spinel FeCo2O4: theory against experiment

Lattice constant a: calculated: GGA-PBEsol 8.059 Å; GGA-PBE 8.143 Å | experiment: 8.254 Å (spinel); 8.25 Å (spinel); 8.2 Å (spinel)
Net moment: calculated: GGA-PBEsol 0.571 μB/atom; r²SCAN 0 μB/atom; RPBE 0.571 μB/atom; GGA-PBE 0.571 μB/atom; rSCAN 1.365 μB/atom | experiment: 0.143 μB (saturation moment per atom, spinel)